Crystal; Space group; Case; Theory; Surface energy [J/m2]
FeSi-type ruthenium monosilicide; P213; (210) surface; r2SCAN; 2.45
ThCuAs2; P4/nmm; (102) surface; r2SCAN; 0.99
YCoSi2; Cmcm; (001) surface, no spin; r2SCAN; 1.57
Sc2MgGa2; P4/mbm; (001) surface; r2SCAN; 1.51
Ti5Te8; C2/m; (010) surface; r2SCAN; 0.39
La2Ti2SiO9; C2/m; (31-2) surface; r2SCAN; 1.09
C16 copper dialuminide; -; (211) surface; r2SCAN; 1.25
calcite-type GaBO3; R-3c; (01-18) surface; r2SCAN; 1.15
L10 CuAu; P4/mmm; (110) surface; r2SCAN; 1.29
MgZnSe2; I-42d; (102) surface; r2SCAN; 0.48
Ti6Ge2C; P-3m1; (01-12) surface; r2SCAN; 1.78
NaNi4Cd8; I4/mmm; (100) surface, NM calculation; r2SCAN; 0.90
ZrFe6Ga6; Immm; (001) surface; r2SCAN; 1.80
Hf2ZnN; P63/mmc; (10-10) surface; PBEsol; 1.73
YFe4Si2; Pnnm; (010) surface; r2SCAN; 2.03
Mg3MoO6; R3; (0001) surface; r2SCAN; 0.97